Simulation summary

formula & space group & case & theory & remark & result & experimental value \\
\hline
YSc2N3 & P2/m & neutral N vacancy (site 3 of 4), 24-atom cell & r²SCAN & - & mean outward NN displacement Δr around the defect 0.067 Å; largest atomic shift in the host crystal 0.121 Å & - \\
CoNiCu & Imm2 & (010) surface, 7.0 Å film & GGA-PBEsol & - & WF 4.91 eV & - \\
CsCl-type CsI & - & - & PET-OMAD-S (machine-learned potential) & - & enthalpy of formation -1.67 eV atom⁻¹ & formation enthalpy -337 kJ/mol (298 K) \\
Y2Te2Se & - & Sb-for-Te substitution in a sheet, 1/14 substitution & r2SCAN+D3(BJ)-ATM & doubtful & M_tot per cell 1 Bohr magnetons; largest on-site spin moment 0.285 Bohr magnetons & - \\